{"formula": "KAlSi", "sg": "P-6m2", "xc": "DFT (PBEsol)", "remark": "doubtful: the gap is so narrow that the bands may be inverted", "harmonic average of the effective mass of holes over crystal directions [m₀]": 0.452}